DFT results

According to RPBE on rescaled r2SCAN geometries, a free-standing (100) nanofilm (thickness 1.15 nm) of ZrN (Fm-3m) (d = 5 ML, current parallel to [011], T = 300 K) (remark: not checked against measurements) has a ballistic conductance per width (Fermi level shifted by -0.2 eV) of 14.4 G₀/nm, a ballistic conductance per width (Fermi level shifted by -0.1 eV) of 14.9 G₀/nm, a ballistic conductance per width (Fermi level shifted by +0.1 eV) of 15.4 G₀/nm and a ballistic conductance per width (Fermi level shifted by +0.2 eV) of 15.2 G₀/nm.
According to transition-state theory on optB88-vdW//r2SCAN+rVV10, H2O adsorbed on a full inhibitor layer of (dimethylamino)trimethylsilane (bound by SiMe3(NMe2) + H* → SiC3H9* + C2H7N; 0.7 per nm²) on methylated amorphous SiO2 (a model of SiOCH), with 2.8 Si-CH3 and 1.4 OH per nm² (1.45 nm² cell, gas at 10 Pa) (remark: r2SCAN+rVV10 missed its lab check on layers' densities and losses; one patch of a glass that a learned potential made; the slab may have a lower form) has a log10 of the equilibrium fractional coverage by the intact molecule, ignoring reactions (250 °C) of -7.5.
According to B3LYP-D4/C-PCM, the second transition state in the aqueous cleavage of the Si-N bond of SiF-NH at a corner of the cage Si4(NH)6, whose other corners bear H (a cluster model of silicon nitride) by HF (3 further explicit waters, etchant at 1 mol/L, associative path; at this point: Si-N breaks) has a Si-N distance (bond to the leaving group) of 2.479 Å and a magnitude of the imaginary frequency of 138 cm-1.
According to DFT-r2SCAN, polar o-HfO2 with 18.8% of the cations replaced by Cr and 4.69% of the O sites left vacant as compensation (stress-free, Hf26Cr6O61 SQS supercell, one configuration) (remark: not checked against measurements) has a mean optical permittivity of 4.83.